* gas-phase dissociative ionization e⁻ + BMe(OEt) → BMe + OEt⁺ (rearranged) + 2 e⁻: PBE0-D3(BJ)//ωB97X-D3(BJ) (remark: not checked against measurements) thermochemical threshold Eth(0 K) 11.18 eV
* gas-phase electron-impact dissociative ionization TaBr + e⁻ → Br⁺ + Ta + 2e⁻: B2GP-PLYP-D3(BJ)//ωB97X-D3(BJ) (remark: not checked against measurements; includes a large, rough spin-orbit shift; a ground state's spin is unsure; spin-contaminated; an atom's spin-orbit lowering may be too small) thermochemical threshold Eth(0 K) 15.26 eV
* gas-phase dissociative electron attachment e⁻ + GaCl(NMe2) → Ga(NMe2) + Cl⁻: CCSD(T)//ωB97X-D3(BJ) (remark: not checked against measurements) thermochemical threshold Eth(0 K) -1.10 eV
* dissociative electron capture by gaseous SiCl₃Br to give SiCl₃ + Br⁻: CCSD(T)//ωB97X-D3(BJ) (remark: not checked against measurements) thermochemical threshold Eth(0 K) 0.65 eV
* NH₂⁻ formation from gaseous SnF(NH₂)₂ by electron-induced ion-pair dissociation, leaving SnF(NH₂)⁺: PBE0-D3(BJ)//ωB97X-D3(BJ) (remark: not checked against measurements) thermochemical threshold Eth(0 K) 9.61 eV
* gas-phase ion-pair formation e⁻ + GeMe3(NHtBu) → GeMe2(NHtBu)⁺ + CH3⁻ + e⁻: ωB97M-V//ωB97X-D3(BJ) (remark: not checked against measurements) thermochemical threshold Eth(0 K) 8.92 eV
* the gas-phase dissociative electron attachment e⁻ + InMe(NHMe) → In(NHMe)⁻ + CH3: r2SCAN-D4//ωB97X-D3(BJ) (remark: not checked against measurements) thermochemical threshold Eth(0 K) 0.53 eV
* non-resonant production of the fragment ion pair Ir⁻ + C₂H₄⁺ by electron impact on gaseous Ir(C₂H₄): B2GP-PLYP-D3(BJ)//ωB97X-D3(BJ) (remark: not checked against measurements) thermochemical threshold Eth(0 K) 10.93 eV
* electron-induced dipolar dissociation of gaseous PdF₃ into F⁻ and PdF₂⁺: B2GP-PLYP-D3(BJ)//ωB97X-D3(BJ) (remark: not checked against measurements; a ground state's spin is unsure) thermochemical threshold Eth(0 K) 9.92 eV
* the gas-phase ion-pair formation e⁻ + AlCl2(NMe2) → AlCl(NMe2)⁺ + Cl⁻ + e⁻: PBE0-D3(BJ)//ωB97X-D3(BJ) (remark: not checked against measurements) thermochemical threshold Eth(0 K) 8.64 eV
* gas-phase dissociative ionization e⁻ + OEt → C2H5⁺ + O + 2 e⁻, parent molecule: ethoxyl radical: r2SCAN-D4//ωB97X-D3(BJ) (remark: not checked against measurements; a structure keeps a stray imaginary mode) thermochemical threshold Eth(0 K) 12.27 eV
* gas-phase dissociative electron attachment e⁻ + n-C3F7OCF=CF2 → CF3CF2CFOCFCF2⁻ + F, parent molecule: perfluoro(propyl vinyl ether): r2SCAN-D4//ωB97X-D3(BJ) (remark: not checked against measurements) thermochemical threshold Eth(0 K) 2.84 eV
* the gas-phase dissociative electron attachment e⁻ + POBr → PBr⁻ + O: PBE0-D3(BJ)//ωB97X-D3(BJ) (remark: not checked against measurements) thermochemical threshold Eth(0 K) 4.99 eV
* gas-phase ion-pair formation e⁻ + PGMEA → CH3OCH2CH(O)CH3⁻ + CH3CO⁺ + e⁻, parent molecule: 1-methoxy-2-propyl acetate: ωB97M-V//ωB97X-D3(BJ) (remark: not checked against measurements) thermochemical threshold Eth(0 K) 9.23 eV
* F atom elimination from SF₂Br upon gas-phase electron capture to leave the SFBr⁻ anion: B2GP-PLYP-D3(BJ)//ωB97X-D3(BJ) (remark: not checked against measurements) thermochemical threshold Eth(0 K) 0.07 eV
* dissociative electron capture by gaseous CHClBr to give CClBr + H⁻: PBE0-D3(BJ)//ωB97X-D3(BJ) (remark: not checked against measurements) thermochemical threshold Eth(0 K) 3.22 eV
* the gas-phase dissociative ionization e⁻ + Ta(OEt) → Ta + OEt⁺ (rearranged) + 2 e⁻: PBE0-D3(BJ)//ωB97X-D3(BJ) (remark: not checked against measurements; includes a large, rough spin-orbit shift; an atom's spin-orbit lowering may be too small) thermochemical threshold Eth(0 K) 10.67 eV
* gas-phase DI channel e⁻ + BFI → 2e⁻ + BI⁺ + F: CCSD(T)//ωB97X-D3(BJ) (remark: not checked against measurements) thermochemical threshold Eth(0 K) 14.76 eV
* gas-phase dissociative electron attachment e⁻ + GeCl2(NMe2)2 → GeCl2(NMe2)⁻ + NMe2: B2GP-PLYP-D3(BJ)//ωB97X-D3(BJ) (remark: not checked against measurements) thermochemical threshold Eth(0 K) 0.07 eV
* H atom elimination from PH(SiH₃) upon gas-phase electron capture to leave the P(SiH₃)⁻ anion: ωB97M-V//ωB97X-D3(BJ) (remark: not checked against measurements) thermochemical threshold Eth(0 K) 1.62 eV
* the gas-phase ion-pair formation e⁻ + ZnCl2(AsH3) → ZnCl(AsH3)⁺ + Cl⁻ + e⁻: B2GP-PLYP-D3(BJ)//ωB97X-D3(BJ) (remark: not checked against measurements) thermochemical threshold Eth(0 K) 7.16 eV
* the gas-phase dissociative electron attachment e⁻ + pyrrole → C4H4N (SMILES C1=C[N]C=C1) + H⁻: B2GP-PLYP-D3(BJ)//ωB97X-D3(BJ) (remark: not checked against measurements) thermochemical threshold Eth(0 K) 3.52 eV
* the gas-phase ion-pair formation e⁻ + C4F10 → n-C4F9⁺ + F⁻ + e⁻, parent molecule: decafluorobutane: B2GP-PLYP-D3(BJ)//ωB97X-D3(BJ) (remark: not checked against measurements) thermochemical threshold Eth(0 K) 10.82 eV
* the gas-phase ion-pair formation e⁻ + OsOF → OsO⁺ + F⁻ + e⁻: CCSD(T)//ωB97X-D3(BJ) (remark: not checked against measurements; some of this molecule's thresholds have a large triples correction; a ground state's spin is unsure) thermochemical threshold Eth(0 K) 10.89 eV
* gas-phase dissociative electron attachment e⁻ + TiMeF3 → TiMeF2 + F⁻: r2SCAN-D4//ωB97X-D3(BJ) (remark: not checked against measurements) thermochemical threshold Eth(0 K) 3.00 eV
* O atom elimination from TeOF₂ upon gas-phase electron capture to leave the TeF₂⁻ anion: ωB97M-V//ωB97X-D3(BJ) (remark: not checked against measurements) thermochemical threshold Eth(0 K) 1.94 eV
* dissociative electron capture by gaseous FeI(CO)₂ to give Fe(CO)₂ + I⁻: PBE0-D3(BJ)//ωB97X-D3(BJ) (remark: not checked against measurements) thermochemical threshold Eth(0 K) 0.12 eV
* the gas-phase ion-pair formation e⁻ + SnH2I2 → SnHI2⁺ + H⁻ + e⁻: r2SCAN-D4//ωB97X-D3(BJ) (remark: not checked against measurements) thermochemical threshold Eth(0 K) 9.74 eV
* gas-phase dissociative electron attachment e⁻ + MgCl(NHtBu) → MgCl⁻ + NHtBu: PBE0-D3(BJ)//ωB97X-D3(BJ) (remark: not checked against measurements) thermochemical threshold Eth(0 K) 1.58 eV
* gas-phase dissociative ionization e⁻ + GeF4(OMe2) → GeF4 + Me2O⁺ + 2 e⁻: r2SCAN-D4//ωB97X-D3(BJ) (remark: not checked against measurements) thermochemical threshold Eth(0 K) 9.97 eV
* gas-phase ion-pair formation e⁻ + ZnMe(nBu) → Zn(nBu)⁺ + CH3⁻ + e⁻: ωB97M-V//ωB97X-D3(BJ) (remark: not checked against measurements) thermochemical threshold Eth(0 K) 9.84 eV
* gas-phase dissociative ionization e⁻ + PGMEA → CH3OCH2CH(CH3)OCO⁺ (as loosely held pieces) + CH3 + 2 e⁻, parent molecule: 1-methoxy-2-propyl acetate: PBE0-D3(BJ)//ωB97X-D3(BJ) thermochemical threshold Eth(0 K) 9.89 eV